Mn5Pd15B (space group P4mm) / GGA-PBE / cell volume per atom 14.9 Å³ per atom
WHfS2Se2 (space group P3m1) / LDA / calculated E_gap 0.00 eV
ordered KBr0.5I0.5 (space group #123) / LDA / formation energy -2.09 eV per atom
ordered Ta0.5Nb0.5N (space group #174) / PET-OMat-S (machine-learned potential) (remark: without LO-TO splitting) / top zone-centre optical mode 659 cm⁻¹
YScH6O6 (space group #174) / GGA-PBEsol / hole effective mass (harmonic mean over directions) 1.034 m₀
Zn3Bi2S2Cl8 (space group C2/m), -1.5% biaxial strain in the (001) plane, other dimensions held / MACE-MPA-0+D3(BJ) (machine-learned potential) / E(ε) − E(0) 3.056 meV/atom / average in-plane stress (tensile positive) -1.432 GPa
Ga2In2AsSb3 (space group #6) / GGA-PBEsol / ⟨d_NN⟩ (In site, 4-fold coordination) 2.750 Å
Ta2Nb2C2TeS (space group #25), +2% strain applied along the [010] axis / PET-MAD-S 1.6 (machine-learned potential) / cell volume per atom 15.0 Å³ per atom